Computed values

HSE06 predicts that AlIn5As2P4 (P1) (+1% isotropic strain within the (010) plane) has a volume of 25.9 Å³ per atom.

r2SCAN gives Sn4AgAuPd2 (P-3m1) (uniaxial [0001] strain of +1.5%) a lattice constant a of 4.161 Å, a lattice constant c of 11.48 Å, a density of 9.572 g/cm³, a mean distance to the nearest neighbour of 2.768 Å, a shortest distance from Sn to its first shell of neighbours of 2.729 Å and a longest distance from Sn to its first shell of neighbours of 2.872 Å.

r2SCAN gives HgGe2O5 (P-1) a volume of 11.8 Å³ per atom.

HLE17 gives GeZrO3 (P4mm) an onset of strong absorption (10 per μm) of 4.158 eV, a reflectance at 589 nm of 16.07 %, a refractive index at 589 nm of 2.338, an extinction coefficient at 589 nm of 0.000, a refractive index at 193 nm of 2.518 and an extinction coefficient at 193 nm of 2.016.

r2SCAN gives GaPbInF6 (P312) a mean electron effective mass of 1.72 electron masses.

mBJ predicts that Ir5Ta4Sb5 (I-4) has a mean electron effective mass of 0.58 electron masses.

MACE-MPA-0 (machine-learned potential) gives Mo4Ta3Nb2 (P-3m1) a shear modulus (Hill average) of 77.11 GPa, a Young's modulus (Hill average) of 210.2 GPa, an elastic constant C11 of 353.0 GPa, an elastic constant C12 of 191.4 GPa, an elastic constant C13 of 222.7 GPa and an elastic constant C33 of 325.0 GPa.

rSCAN gives RbLaV2O6 (Fm-3m) (remark: doubtful: it includes the strain energy of another functional's geometry) a formation energy of -2.85 eV per atom.

r2SCAN+rVV10 gives Mo5Ta2 (C2/m) (fixed V2Mo5 cell) a density of states within about 0.2 eV of the Fermi level of 0.461 states/eV per atom.

PBE0 predicts that CdSnSSe (P2/m) has a computed smallest direct gap of 1.269 eV.

MGGAC predicts that Fe4STe3 (P4mm) (+4.5% isotropic strain within the (001) plane) has a net magnetic moment of 1.41 μB per atom.

r2SCAN predicts that Zn8Pt (I4/mmm) (ε_biax = +2% in the (001) plane, all other strains zero) (remark: doubtful) has an energy relative to the unstrained cell of 7.625 meV/atom.

r2SCAN gives GaAlAg6Sr4 (Fmm2) a formation energy of -0.29 eV per atom.

PBEsol predicts that a nanosheet of Sb4SSeTe4 (uniaxial Δa/a0 = +2%, with a the shortest lattice vector) has a hole mass (harmonic mean over directions) of 0.291 m_e, an energy relative to the unstrained cell of 2.028 meV/atom and a uniaxial stress, positive in tension of 1.100 N/m.

r2SCAN predicts that Bi2InTe4 (Pbam) (remark: doubtful: it relaxed to a cell whose proportions differ from the given one's by over 8%) has a formation energy of -0.20 eV per atom.

r2SCAN predicts that Y2Co4Si3P (P4mm) (+1% uniaxial strain along [110]) has a mean transverse strain of -0.244 %.

PBEsol gives PdNiFe2 (P4/nmm) a formation energy of 0.00 eV per atom.

HSE06+D3 predicts that C6H16O14 (P-1) (P = 2 GPa) has a lattice constant a of 6.007 Å, a lattice constant b of 6.734 Å, a lattice constant c of 7.102 Å, a density of 2.111 g/cm³, a mean distance to the nearest neighbour of 1.050 Å and a shortest distance from H to its first shell of neighbours of 0.972 Å.

PBEsol gives Ti8Fe6IrRh (I4/mmm) an elastic constant C13 of 161.0 GPa, an elastic constant C33 of 327.2 GPa, an elastic constant C44 of 73.14 GPa, a largest spin moment on one atom of 0.372 μB, a Poisson's ratio (Hill average) of 0.332 and a longitudinal speed of sound in a polycrystal of 6.245 km/s.

r2SCAN gives AlGaRh2Ti2 (P-6m2) a volume of 14.6 Å³ per atom.

rev-vdW-DF2 gives In2CuGeO5 (P3m1) (on the lattice of Sc2CuGeO5) a computed band gap of 0.00 eV.

PBEsol predicts that Al2GaScN4 (P1) has a formation energy of -1.26 eV per atom.

r2SCAN+D3(BJ) gives TiZr3S4Se4 (P3m1) a volume of 23.2 Å³ per atom.

PBEsol gives Ga6N3P2As (Pmm2) a volume of 15.6 Å³ per atom.